Simulation summary

Formula & System & Method & Remark & Result \\
\hline
methylated amorphous SiO2 (a model of SiOCH), with 2.8 Si-CH3 and 1.4 OH per nm² & reaction [C8H17O3P]H* + Ru(EtCp)2 → [C8H17O3P]Ru(EtCp)* + EtCpH (Ru(EtCp)2 = bis(ethylcyclopentadienyl)ruthenium) at a full inhibitor layer of octylphosphonic acid (bound by OctPO3H2 + OH* → PC8H18O3* + H2O; 0.7 per nm²), 1.45 nm² cell & r²SCAN+rVV10 & an unconfirmed saddle; one patch of a glass that a learned potential made; the slab may have a lower form & Bader charge of the reacting H atom at the transition state 0.49 e; Bader charge of the reacting Ru atom at the transition state 0.80 e; Bader charge of the reacting C atom at the transition state -0.19 e \\
amorphous InGaZnO$_{4}$ & O atom (bonded to 1 In, 1 Ga and 1 Zn; to 1 In, 1 Ga and 2 Zn without the defect; 2.40 Å from the defect) at an O vacancy holding two H (charge 0; as two H on metals; the missing O was bonded to 1 In, 1 Ga and 1 Zn; nearest metals Ga at 1.9 Å, Zn at 2.3 Å, In at 2.5 Å, Ga at 2.8 Å and Ga at 3.1 Å) & HSE06 on r²SCAN geometries & such values missed their lab check; a learned potential made the glass; includes a lasting rearrangement of the glass & quadrupole coupling C_Q of ¹⁷O 5.47 MHz \\